| Formula | Space group | Case | Method | Computed minimum vertical band gap [eV] |
|---|---|---|---|---|
| C22H8S6 | No. 2 | 0.5 GPa | GW (G₀W₀@PBE) | 1.936 |
| Mg2Cd2ZnSe5 | R3m | - | r²SCANh | 1.581 |